Calculated properties

interstitial H near the interface of amorphous HfO2 on amorphous Al2O3, 0.8 Å into the amorphous Al2O3 from interface 2, bonded to 1 O at charge +1, bonded to 2 Hf at charge -1
functional: r²SCAN
remark: one site in one model; a metastable level in HSE06; the H stays a proton, with its electrons on the stack's own atoms; not converged with the cell's size; a charge may be bound only by the small cell; the same calculation in HSE06 missed its lab check
transition level above valence band of amorphous HfO2 (0/-1): 0.96 eV

V_O near the a-HfO2/a-SiO2 interface, 3.1 Å from interface 1 in a-SiO2, coordinated by 2 Si
functional: HISS
remark: one site in one model; the same calculation in HSE06 missed its lab check
transition level above valence band of amorphous HfO2 (+2/0): 3.38 eV
transition level above valence band of amorphous HfO2 (0/-1): 5.69 eV
transition level above valence band of amorphous HfO2 (-1/-2): 6.34 eV